triclinic Cs1 O8 S2 Sb1 (#1) / HSE / theoretical energy gap: 5.4 eV
trigonal Li1 N3 Zn4 (#156) / HSE / theoretical energy gap: 0.7 eV
monoclinic C4 Th1 (#12) / r²SCAN / theoretical energy gap: 0.0 eV
KNa2AgO2 (Pnnm) / HSE / theoretical energy gap: 3.2 eV